BiSc<sub>6</sub>Se<sub>3</sub>Si<sub>2</sub> in C2/m
functional: DFT (r2SCAN)
mean Sc Bader volume: 11.7 Å³
mean Si Bader volume: 31.1 Å³
mean Bi Bader volume: 36.1 Å³
mean Se Bader volume: 30.8 Å³

Ta3VW in C2/m
functional: DFT (r2SCAN)
mean Ta Bader volume: 17.2 Å³
mean V Bader volume: 12.5 Å³
mean W Bader volume: 20.2 Å³

C<sub>2</sub>Li<sub>2</sub> in Immm
functional: DFT (r2SCAN)
mean Li Bader volume: 3.4 Å³
mean C Bader volume: 19.9 Å³

Cl<sub>6</sub>Cs<sub>2</sub>NaY in Fm-3m
functional: r2SCAN+rVV10
mean Cs Bader volume: 38.5 Å³
mean Na Bader volume: 8.6 Å³
mean Y Bader volume: 13.5 Å³
mean Cl Bader volume: 33.7 Å³

C<sub>20</sub>H<sub>16</sub>N<sub>2</sub>O in P-1
functional: r2SCAN+rVV10
mean C Bader volume: 9.9 Å³
mean H Bader volume: 6.8 Å³
mean O Bader volume: 15.0 Å³
mean N Bader volume: 15.9 Å³

Ba<sub>2</sub>F<sub>8</sub>Tc in C2/m
functional: DFT (r2SCAN)
mean Ba Bader volume: 24.6 Å³
mean Tc Bader volume: 10.5 Å³
mean F Bader volume: 16.5 Å³

C<sub>16</sub>H<sub>32</sub>N<sub>2</sub>O<sub>9</sub> in C2
functional: r2SCAN+rVV10
mean C Bader volume: 6.7 Å³
mean H Bader volume: 4.6 Å³
mean O Bader volume: 15.4 Å³
mean N Bader volume: 9.9 Å³

CuPt-ordered InGaAs2 in R3m
functional: r2SCAN+rVV10
mean In Bader volume: 22.4 Å³
mean Ga Bader volume: 17.6 Å³
mean As Bader volume: 30.6 Å³